At the ωB97M-V/C-PCM//B3LYP-D4 level, the reaction of H3O⁺(aq) with the SiGe model cluster GeH(SiH3)2-SiH3 that hydrolyzes the Ge–Si bond (3 additional explicit water molecules, 1 M etchant, direct pathway without adduct formation) (remark: this method missed its lab check) shows a complexation free energy at 25 °C (reactant complex minus separated reactants) of 46.0 kJ mol⁻¹, a Gibbs free energy of the transition state (Ge–O formation, Ge–Si cleavage, 2 H transfers) relative to the separated reactants at 25 °C of 207.9 kJ mol⁻¹ and a Gibbs free energy of the product complex relative to the separated reactants at 25 °C of 48.4 kJ mol⁻¹. At the r2SCAN level, a Zn atom (bonded to 4 O; to 5 O without the defect; 2.21 Å from the defect) at an O vacancy (charge 0; the missing O was bonded to 2 Ga and 1 Zn; nearest metals Ga at 0.9 Å, Ga at 2.0 Å, Zn at 2.2 Å, Zn at 2.9 Å and Ga at 3.2 Å) in a-In–Ga–Zn–O with cation ratio In:Ga:Zn = 2:3:1 (remark: not checked against measurements; a learned potential made the glass; includes a lasting rearrangement of the glass; with the core hole its sign may differ) shows an initial-state Zn 1s core-level shift (CLS) from the mean Zn binding energy in the defect-free film of 0.43 eV and a defect-induced initial-state shift in the Zn 1s binding energy of the same atom of 0.38 eV. At the r2SCAN level, sphalerite-type ZnS with Ca occupying 8.33% of the cation sublattice (fully relaxed, single Zn44Ca4S48 SQS) (remark: not checked against measurements) shows a unit-cell edge length a of 5.459 angstrom. According to r2SCAN+rVV10//rev-vdW-DF2, the reaction RuF5* → RuF4* + F* on Ru/Si-terminated CsCl-type RuSi(110) precovered with 7.2 CH3 per nm² (0.97 nm² cell) (remark: the same calculation in rev-vdW-DF2 missed its lab check on clean surfaces' barriers; the surface itself rearranges; the layer rearranges into a higher form than its reference, and a lower one may exist; the saddle has no imaginary mode on a rigid slab; the saddle is mainly another motion than the bond's breaking) has an activation energy from the adsorbed reactant of 0.51 eV. According to r2SCAN, the titanium–magnesium complex (Ti_{Zr}–Mg_{Zr}) in monoclinic ZrO2 (space group P21/c, monoclinic) (charge state 0) (remark: such values missed their lab check, which had only other elements) has a Zr 3d binding energy shift relative to defect-free bulk in the initial-state approximation (single atom 3.8 Å from the defect centre) of -0.11 eV and a Zr 3d binding energy shift relative to defect-free bulk in the initial-state approximation (single atom 4.9 Å from the defect centre) of 0.20 eV. At the r2SCAN level, lithium-doped CdTe (F-43m) with a dopant concentration of 2.3×10²⁰ atoms/cm³ (1.56% of the cadmium replaced) (periodic dopant array, charge state q = 0, cell fixed to the undoped r2SCAN+rVV10 lattice, no SOC) (remark: the same calculation in HSE06 missed its lab check) shows an optical band gap widening of 0.185 eV, a m*_opt (holes) of 0.615 m_0 and a ħω_p of 0.711 eV. According to r2SCAN+rVV10 + harmonic transition-state theory on rescaled r2SCAN geometries and vibrations, nitrogen hopping between interstitial positions in WSi2 (space group I4/mmm, tetragonal) (direction of highest diffusivity, in the (001) plane, exposed to N2 at 1 bar, treated as a dilute solid solution with no compound precipitation) (remark: not checked against measurements) has a log10 P (permeability in atoms/m/s, T = 100 °C) of -36.9, a log10 P (permeability in atoms/m/s, T = 400 °C) of -12.5 and a log10 P (permeability in atoms/m/s, T = 800 °C) of -1.2. At the r2SCAN+rVV10 level, Ga/Y co-doped zinc-blende AlN (8.33% Ga and 8.33% Y, as fractions of cation sites) (fully relaxed, single Al40Ga4Y4N48 SQS) (remark: not checked against measurements) shows an energy relative to the wurtzite-type (B4) structure of 51.9 meV per formula unit. According to r2SCAN, perfect face-centred cubic Cu (normal tension on (11-1) at 0 K, lateral lattice clamped, no shear, smallest repeating cell (slip-free)) has a mean transverse (lateral) stress at maximum normal stress, positive in tension of 9.3 GPa. At the PBE0-D3(BJ) on r2SCAN+rVV10 geometries level, one H2O molecule in amorphous GeS2 (at one cell's lowest site, centred 1.95 Å from the nearest atom of the undisturbed glass, closest contact O to Ge 1.94 Å) (remark: not checked against measurements; a learned potential made the glass; bonds of the glass change) shows an insertion energy (from the gas phase, negative when bound) of -0.81 eV. According to HSE06, a tungsten dopant on an aluminum site (W_{Al}) in w-AlN (charge +2, spin 1/2, about Cs symmetry, nucleus: Al with 4 N at 1.85 to 1.94 Å, 3.21 Å from the atom with the most spin, mean of 2 alike) (remark: the isotropic part lacks core polarization) has an a_iso(²⁷Al) of 23.2 MHz and a ²⁷Al anisotropic hyperfine constant b (A∥ = a + 2b) of 2.19 MHz. According to r2SCAN on r2SCAN+rVV10 geometries, a Co atom (in C3CoO3; bonded to 3 C, and to 2 Si and Ti of the surface) of reacted Co(CO)3(NO) (split into C3CoO3 (on Si and Ti), N (on Si and Ti) and O (on Si and Ti)) on clean C54-TiSi2(001) slab (adsorbate coverage of 0.64 per nm²) (remark: the thin slab distorts; the surface is metastable, as it has a lower form; other products may be lower) has a ground-state q_Bader(Co) of -0.05 e, a Bader charge on Co in the core-hole state, including the charge of the hole of -0.07 e and an extra electrons in the adsorbate's Bader volumes with the core hole relative to the ground state (overestimate of charge transfer) of 0.79. According to HSE06, a copper dopant on a lanthanum site (Cu_{La}) in A-type La2O3 (charge -1, spin 1/2, about Cs symmetry, nucleus: Cu with 4 O at 1.93 to 2.12 Å and 2 La at 3.20 Å, part of the defect and with the most spin) (remark: not checked against measurements) has a C_Q(⁶³Cu) of 42.6 MHz and a η_EFG of 0.54. At the r2SCAN level, a Zn atom (with a share of the trapped electrons; neighbours O at 1.94 and 2.19 Å; nearest metal Zn at 2.51 Å; 3.98 Å from the defect) at interstitial H (charge -1; as a hydroxyl; nearest metals Zn at 2.3 Å, Zn at 2.5 Å, Zn at 2.8 Å, Zn at 3.0 Å and Zn at 3.4 Å) in amorphous Ga-Zn-O with Ga:Zn = 1:5 (remark: not checked against measurements; a learned potential made the glass; metals trap two of the electrons, and in HSE06 such forms are almost never as stable as charge +1; includes a lasting rearrangement of the glass; without the cell's charged background, about 0.2 eV higher per unit of positive charge; with the core hole its sign may differ) shows an initial-state Zn 1s core-level shift (CLS) from the mean Zn binding energy in the defect-free film of 0.88 eV and a defect-induced initial-state shift in the Zn 1s binding energy of the same atom of 0.73 eV. At the PBEsol on HSE06 geometries level, Cl on O's site next to Cl on O's site in alpha-Al2O3 (space group R-3c) (charge +1, spin 1/2, about C1 symmetry, nucleus: Al with 3 O at 1.78 to 1.80 Å, part of the defect and with the most spin) (remark: this charge is never the stable one) shows an e²qQ/h of ²⁷Al of 7.82 MHz and a net spin within the atom's Voronoi cell of 0.341 electrons. At the LDA on PBEsol geometries level, Ru randomly substituted for Cu in Al2Cu (space group I4/mcm, tetragonal) (19% of Cu sites, equivalent to 6.2 per 100 total lattice sites) shows a density of states at the Fermi level of 0.39 states/(eV atom).